Computed values

Ga2SeS (P3m1, No. 156), Cd_Ga (site 4 of 4), 1 of 16 replaced by PBE+D4 (remark: doubtful) => net spin moment of the cell 0.029 μB, largest spin moment on one atom 0.003 μB